Simulation summary

HoAgSn (P63mc); r2SCAN + spin-orbit coupling (remark: The undoped crystal's own electrons and holes change the coefficient by 10 μV/K or more up to 10²⁰ per cm³ at 300 K, up to 10²⁰ at 600 K and up to 10²¹ at 900 K, and the second set's often at heavier doping and lower temperature too. Those values, of which some even have their sign reversed, hang on the overlap, and on giving electrons and holes the same relaxation time. r2SCAN can close a real gap. In the DFT code and without spin-orbit coupling, HSE06 gives these bands no gap); undoped carriers of each sign (300 K): 4.2e+20 per cm³; undoped carriers of each sign (600 K): 4.4e+20 per cm³; undoped carriers of each sign (900 K): 5e+20 per cm³
AgMgGaSe3 (Cm); HSE06 + spin-orbit coupling; undoped carriers of each sign (900 K): 1.3e+16 per cm³
Cu3AsS4 (P-43m); r2SCAN + spin-orbit coupling (remark: The undoped crystal's own electrons and holes change the coefficient by 10 μV/K or more up to 10²¹ per cm³ at 300 K, up to 10²¹ at 600 K and up to 10²¹ at 900 K, and the second set's often at heavier doping and lower temperature too. Those values hang on the overlap, and on giving electrons and holes the same relaxation time. r2SCAN can close a real gap. HSE06 gives these bands no gap); undoped carriers of each sign (300 K): 1.1e+21 per cm³; undoped carriers of each sign (600 K): 1.2e+21 per cm³; undoped carriers of each sign (900 K): 1.3e+21 per cm³
Ba2Cu2HfS5 (C2/m); HSE06 + spin-orbit coupling; undoped carriers of each sign (600 K): 1.9e+15 per cm³; undoped carriers of each sign (900 K): 1.3e+17 per cm³
sodium monosilicide (C2/c); r2SCAN + spin-orbit coupling; undoped carriers of each sign (900 K): 2.4e+16 per cm³
Mg2InSbN4 (Pmn21); r2SCAN + spin-orbit coupling; undoped carriers of each sign (900 K): 4.9e+15 per cm³
Ba2AgBi (Fm-3m); r2SCAN + spin-orbit coupling (remark: The undoped crystal's own electrons and holes change the coefficient by 10 μV/K or more up to 10¹⁸ per cm³ at 300 K, up to 10¹⁹ at 600 K and up to 10²⁰ at 900 K, and the second set's often at heavier doping and lower temperature too. Those values, of which some even have their sign reversed, hang on the gap, and on giving electrons and holes the same relaxation time. r2SCAN usually makes a gap too narrow. HSE06 gives these bands a gap of 0.23 eV); undoped carriers of each sign (300 K): 2.7e+17 per cm³; undoped carriers of each sign (600 K): 7.5e+18 per cm³; undoped carriers of each sign (900 K): 3.2e+19 per cm³
Cu2B2SeS3 (C2); r2SCAN + spin-orbit coupling; undoped carriers of each sign (900 K): 1.2e+15 per cm³
ZnAu2O4 (I41/a); r2SCAN + spin-orbit coupling; undoped carriers of each sign (900 K): 4.6e+16 per cm³
Zr3Sn2S8 (C2/m); HSE06 + spin-orbit coupling; undoped carriers of each sign (600 K): 3.2e+15 per cm³; undoped carriers of each sign (900 K): 2.1e+17 per cm³
Ge2TeSe (Pm); r2SCAN + spin-orbit coupling (remark: The undoped crystal's own electrons and holes change the coefficient by 10 μV/K or more up to 10¹⁸ per cm³ at 300 K, up to 10¹⁹ at 600 K and up to 10²⁰ at 900 K, and the second set's often at heavier doping and lower temperature too. Those values hang on the gap, and on giving electrons and holes the same relaxation time. r2SCAN usually makes a gap too narrow. HSE06 gives these bands a gap of 0.11 eV); undoped carriers of each sign (300 K): 1.1e+18 per cm³; undoped carriers of each sign (600 K): 7.4e+18 per cm³; undoped carriers of each sign (900 K): 2.4e+19 per cm³
Sr4As2O (I4/mmm); r2SCAN + spin-orbit coupling; undoped carriers of each sign (900 K): 7.4e+15 per cm³
CaIn2As2 (R-3m); HSE06 + spin-orbit coupling; undoped carriers of each sign (300 K): 2.1e+14 per cm³; undoped carriers of each sign (600 K): 6e+16 per cm³; undoped carriers of each sign (900 K): 6.9e+17 per cm³
K3BaCu7S6 (C2/m); r2SCAN + spin-orbit coupling (remark: The undoped crystal's own electrons and holes change the coefficient by 10 μV/K or more up to 10¹⁸ per cm³ at 300 K, up to 10¹⁹ at 600 K and up to 10²⁰ at 900 K, and the second set's often at heavier doping and lower temperature too. Those values, of which some even have their sign reversed, hang on the gap, and on giving electrons and holes the same relaxation time. r2SCAN usually makes a gap too narrow. HSE06 gives these bands a gap of 1.12 eV); undoped carriers of each sign (300 K): 7.4e+16 per cm³; undoped carriers of each sign (600 K): 4.6e+18 per cm³; undoped carriers of each sign (900 K): 2.3e+19 per cm³
KCuZrS3 (Cmcm); HSE06 + spin-orbit coupling; undoped carriers of each sign (900 K): 1.9e+16 per cm³
AgAlP2Se6 (C2); r2SCAN + spin-orbit coupling; undoped carriers of each sign (900 K): 8.2e+15 per cm³
GaAl2As3 (Cc); HSE06 + spin-orbit coupling; undoped carriers of each sign (900 K): 3.5e+14 per cm³
BCTSe (Ama2); HSE06 + spin-orbit coupling; undoped carriers of each sign (900 K): 8.2e+15 per cm³
Ag2BeGeSe4 (I-4); r2SCAN + spin-orbit coupling (remark: The undoped crystal's own electrons and holes change the coefficient by 10 μV/K or more up to 10¹⁸ per cm³ at 900 K, and the second set's often at heavier doping and lower temperature too. Those values hang on the gap, and on giving electrons and holes the same relaxation time. r2SCAN usually makes a gap too narrow. HSE06 gives these bands a gap of 1.63 eV); undoped carriers of each sign (600 K): 6.4e+14 per cm³; undoped carriers of each sign (900 K): 6.3e+16 per cm³
AgCuZnGeTe4 (I-4); HSE06 + spin-orbit coupling; undoped carriers of each sign (300 K): 1.8e+17 per cm³; undoped carriers of each sign (600 K): 3.4e+18 per cm³; undoped carriers of each sign (900 K): 1.3e+19 per cm³
CoAuSe2 (R-3m); r2SCAN + spin-orbit coupling (remark: The undoped crystal's own electrons and holes change the coefficient by 10 μV/K or more up to 10²⁰ per cm³ at 300 K, up to 10²⁰ at 600 K and up to 10²¹ at 900 K, and the second set's often at heavier doping and lower temperature too. Those values, of which some even have their sign reversed, hang on the overlap, and on giving electrons and holes the same relaxation time. r2SCAN can close a real gap. HSE06 gives these bands a gap of 0.36 eV); undoped carriers of each sign (300 K): 1.1e+20 per cm³; undoped carriers of each sign (600 K): 1.7e+20 per cm³; undoped carriers of each sign (900 K): 2.5e+20 per cm³
Ca2Bi2Se5 (P-3m1); HSE06 + spin-orbit coupling; undoped carriers of each sign (600 K): 2.2e+16 per cm³; undoped carriers of each sign (900 K): 4.9e+17 per cm³
wurtzite indium monophosphide; HSE06 + spin-orbit coupling; undoped carriers of each sign (900 K): 1.8e+15 per cm³
Heusler YPd2Sb; HSE06 + spin-orbit coupling; undoped carriers of each sign (300 K): 7.7e+20 per cm³; undoped carriers of each sign (600 K): 8.2e+20 per cm³; undoped carriers of each sign (900 K): 9e+20 per cm³
InBi (P4/nmm); HSE06 + spin-orbit coupling; undoped carriers of each sign (300 K): 2e+20 per cm³; undoped carriers of each sign (600 K): 2.3e+20 per cm³; undoped carriers of each sign (900 K): 2.9e+20 per cm³
Zr3Pd4As4 (Pm); HSE06 + spin-orbit coupling; undoped carriers of each sign (300 K): 2.8e+20 per cm³; undoped carriers of each sign (600 K): 3.1e+20 per cm³; undoped carriers of each sign (900 K): 3.8e+20 per cm³
BiRhO3 (Pnma); r2SCAN + spin-orbit coupling (remark: The undoped crystal's own electrons and holes change the coefficient by 10 μV/K or more up to 10¹⁹ per cm³ at 600 K and up to 10²⁰ at 900 K, and the second set's often at heavier doping and lower temperature too. Those values, of which some even have their sign reversed, hang on the gap, and on giving electrons and holes the same relaxation time. r2SCAN usually makes a gap too narrow. HSE06 gives these bands a gap of 1.65 eV); undoped carriers of each sign (300 K): 1.6e+15 per cm³; undoped carriers of each sign (600 K): 1.6e+18 per cm³; undoped carriers of each sign (900 K): 2.1e+19 per cm³
In2SiTe (I-42d); r2SCAN + spin-orbit coupling (remark: The undoped crystal's own electrons and holes change the coefficient by 10 μV/K or more up to 10¹⁸ per cm³ at 900 K, and the second set's often at heavier doping and lower temperature too. Those values hang on the gap, and on giving electrons and holes the same relaxation time. r2SCAN usually makes a gap too narrow. HSE06 gives these bands a gap of 0.98 eV); undoped carriers of each sign (600 K): 5.5e+15 per cm³; undoped carriers of each sign (900 K): 1.7e+17 per cm³
W3Te2Se4 (P-6m2); HSE06 + spin-orbit coupling; undoped carriers of each sign (600 K): 4e+16 per cm³; undoped carriers of each sign (900 K): 9.1e+17 per cm³
SbTeSe (C2/m); r2SCAN + spin-orbit coupling (remark: The undoped crystal's own electrons and holes change the coefficient by 10 μV/K or more up to 10¹⁹ per cm³ at 300 K, up to 10²⁰ at 600 K and up to 10²⁰ at 900 K, and the second set's often at heavier doping and lower temperature too. Those values, of which some even have their sign reversed, hang on the overlap, and on giving electrons and holes the same relaxation time. r2SCAN can close a real gap. HSE06 gives these bands a gap of 0.21 eV); undoped carriers of each sign (300 K): 8.3e+18 per cm³; undoped carriers of each sign (600 K): 3.1e+19 per cm³; undoped carriers of each sign (900 K): 8.1e+19 per cm³
Cu9SbAs2S12 (I-42m); r2SCAN + spin-orbit coupling (remark: The undoped crystal's own electrons and holes change the coefficient by 10 μV/K or more up to 10²⁰ per cm³ at 300 K, up to 10²⁰ at 600 K and up to 10²¹ at 900 K, and the second set's often at heavier doping and lower temperature too. Those values hang on the overlap, and on giving electrons and holes the same relaxation time. r2SCAN can close a real gap. HSE06 gives these bands a gap of 0.62 eV); undoped carriers of each sign (300 K): 6.3e+19 per cm³; undoped carriers of each sign (600 K): 1.3e+20 per cm³; undoped carriers of each sign (900 K): 2.4e+20 per cm³
Bi2MgTe4 (R-3m); r2SCAN + spin-orbit coupling (remark: The undoped crystal's own electrons and holes change the coefficient by 10 μV/K or more up to 10¹⁸ per cm³ at 300 K, up to 10¹⁹ at 600 K and up to 10²⁰ at 900 K, and the second set's often at heavier doping and lower temperature too. Those values, of which some even have their sign reversed, hang on the gap, and on giving electrons and holes the same relaxation time. r2SCAN usually makes a gap too narrow. HSE06 gives these bands a gap of 0.16 eV); undoped carriers of each sign (300 K): 2.7e+17 per cm³; undoped carriers of each sign (600 K): 3.5e+18 per cm³; undoped carriers of each sign (900 K): 1.4e+19 per cm³